Computed values

Task: estimate the SCAN+rVV10 result for a neutral missing strontium atom (v_{Sr}) (site 2 of 3) in ordered Sr0.75Ca0.25Ag [P4/mmm] (relative to the pure elements, supercell of 32 atoms) (remark: doubtful: it includes the strain energy of another functional's geometry).
Answer: energy of formation 1.66 eV

Q: What does DFT-r2SCAN give for nickel replacing manganese (Ni_{Mn}) in H2MnPCO6 [C2/m] (substitution level 1/4)?
A: The theoretical largest spacing between adjacent energy levels near the Fermi level is 1.825 eV and the theoretical HOMO-LUMO gap is 1.825 eV.

Q: What does DFT (LDA) give for the (100) surface plane of ordered PdGe0.5Si0.5 [P2_1] (film thickness 4.9 Å) (remark: doubtful: it includes the strain energy of another functional's geometry)?
A: The surface energy σ is 0.88 J/m2.

Q: What does r2SCAN+D3(BJ) give for a sheet of In2Ga2S3Se [Cm] (2 layers)?
A: The energy of cleavage is 0.27 J/m2.

Task: estimate the OFR2 result for a neutral sulfur-on-hafnium antisite (S_{Hf}) (next to 4 S and 2 Se) in Hf2VS3Se3 [P1] (supercell of 36 atoms).
Answer: DOS near E_F (about ±0.4 eV) 0.288 states/eV per atom, degree of spin polarisation around E_F 73.69 %, total spin moment per cell 4.03 μ_B and maximum spin magnetic moment on a single atom 1.305 μ_B

Task: estimate the DFT-HSE06 result for the (100) surface of Cd3Zn2S3Se2 [Imm2] (4.0 Å film).
Answer: surface energy σ 0.29 J/m2

Task: estimate the DFT-HSE06 result for lithium replacing zinc (Li_{Zn}) (next to 1 S and 3 Se) in ordered Cd0.4Zn0.6S0.2Se0.8 [C2] (substitution level 1/9).
Answer: theoretical HOMO-LUMO gap 0.000 eV

Task: estimate the HISS result for the (001) surface of YZr4N4 [I4/m] (6.8 Å film).
Answer: work function 2.10 eV

Q: What does DFT-HSE06 give for the neutral niobium self-interstitial (Nb_{i}) in Nb2VWC3 [R3m] (supercell of 28 atoms) (remark: doubtful: a label or description may not fit the structure that was computed)?
A: The DOS near E_F (about ±0.4 eV) is 0.335 states/eV per atom.

Task: estimate the DFT-r2SCAN result for Ce substituting for Sr in SrSiO3 [Pm-3m] (1 in 8) (remark: doubtful).
Answer: total spin moment per cell 1.482 μ_B and maximum spin magnetic moment on a single atom 1.126 μ_B

Q: What does r2SCAN+rVV10 give for Ti4CoAg [P4/mmm] (remark: doubtful: it includes the strain energy of another functional's geometry)?
A: The ΔE_f is -0.17 eV atom⁻¹.

Task: estimate the DFT-r2SCAN result for Sc4PtNi3 [R-3m].
Answer: length of lattice vector a 4.504 Å, lattice parameter c 22.06 Å, D_calc 7.082 g/cc, mean nearest-neighbour distance 2.711 Å and shortest interatomic distance 2.698 Å

Task: estimate the DFT-r2SCAN result for lead replacing indium (Pb_{In}) (site 3 of 5) in ordered In0.625Ga0.375P [Cm] (substitution level 1/15).
Answer: length of lattice vector a 7.052 Å, b 4.071 Å, lattice parameter c 26.77 Å, avg. dopant–NN distance (4 neighbors) 2.645 Å and atomic volume change ΔΩ/Ω_0 1.078 %

Q: What does MVS give for SrAg2Zn [R3m]?
A: The DOS near E_F (about ±0.4 eV) is 0.440 states/eV per atom.

Q: What does DFT-PBEsol give for a neutral interstitial krypton atom (Kr_{i}) in MgY2Pd3Al4 [P-4m2] (supercell of 30 atoms)?
A: The DOS near E_F (about ±0.4 eV) is 0.506 states/eV per atom.

Q: What does DFT-HSE06 give for a neutral aluminum-on-platinum antisite (Al_{Pt}) (10-fold site) in CaPt4Al6 [P-6m2] (supercell of 66 atoms)?
A: The DOS near E_F (about ±0.4 eV) is 0.287 states/eV per atom.

Q: What does SOGGA give for HfTi9Ge6 [P312]?
A: The DOS near E_F (about ±0.4 eV) is 0.767 states/eV per atom.

Task: estimate the r2SCAN+rVV10 result for a neutral missing sulfur atom (v_{S}) (next to 2 Ag, 1 Cr and 2 Ti) in AgCrTiS4 [P2] (supercell of 28 atoms).
Answer: total spin moment per cell 12 μ_B and maximum spin magnetic moment on a single atom 2.966 μ_B

Q: What does rVV10 give for Ta substituting for Bi (next to 3 Bi) in Bi3Te2S [P-3m1] (1 in 18)?
A: The length of lattice vector a is 4.363 Å, the lattice parameter c is 23.76 Å, the avg. dopant–NN distance (3 neighbors) is 2.894 Å and the atomic volume change ΔΩ/Ω_0 is -2.077 %.

Q: What does DFT-HSE06 give for a neutral molybdenum-on-ruthenium antisite (Mo_{Ru}) (next to 6 Ru, 4 Ta and 4 W) in Ta2W2MoRu5 [P2/m] (supercell of 30 atoms)?
A: The DOS near E_F (about ±0.4 eV) is 0.263 states/eV per atom.

Task: estimate the DFT-r2SCAN result for Rb2Li4Ac2Bi3Sb [Cm] (remark: doubtful).
Answer: electron effective mass 0.65 m₀

Q: What does DFT-PBEsol give for a neutral missing aluminum atom (Va_{Al}) in V2AlN [P6_3/mmc] (supercell of 32 atoms)?
A: The DOS near E_F (about ±0.4 eV) is 0.678 states/eV per atom.

Task: estimate the PBEsol+D3 result for LiCuAl2Se4 [I-42m].
Answer: atomic volume 21.6 Å3/atom

Task: estimate the DFT-PBEsol result for the (100) surface plane of CaMgZn2Al [I-4m2] (film thickness 10.5 Å).
Answer: work function 3.66 eV

Q: What does DFT-HSE06 give for the (001) surface plane of monoclinic LaTaO4 (film thickness 7.6 Å)?
A: The theoretical band gap is 5.57 eV.

Q: What does HISS give for the (010) surface plane of BiTaO4 [Cm] (film thickness 7.9 Å)?
A: The ionization potential is 7.80 eV.

Task: estimate the DFT-PBEsol result for ordered Sn0.5Ge0.25Si0.25 [P-6m2].
Answer: DOS near E_F (about ±0.4 eV) 0.080 states/eV per atom

Q: What does DFT (LDA) give for the (100) surface plane of LaNiSiN [P4/nmm] (film thickness 3.8 Å)?
A: The DOS near E_F (about ±0.2 eV) is 0.350 states/eV per atom.

Task: estimate the TM result for the neutral scandium self-interstitial (Sc_{i}) in ordered Sc0.5In0.5N [Pmc2_1] (relative to the pure elements, supercell of 32 atoms) (remark: doubtful: it includes the strain energy of another functional's geometry).
Answer: energy of formation 1.38 eV

Task: estimate the r2SCAN+rVV10 result for a neutral S vacancy (site 1 of 3) in NbW3S3Se5 [P3m1] (36-atom cell, from the pure elements).
Answer: energy of formation 3.94 eV

Q: What does HSE03 give for Cu3ScAl2SiSe8 [P-4]?
A: The theoretical band gap is 2.49 eV.

Q: What does DFT-HSE06 give for oxygen replacing sulfur (O_{S}) (site 2 of 2) in Y4GaAsS2 [P2/m] (substitution level 1/8)?
A: The substitution energy E_sub is 0.02 eV.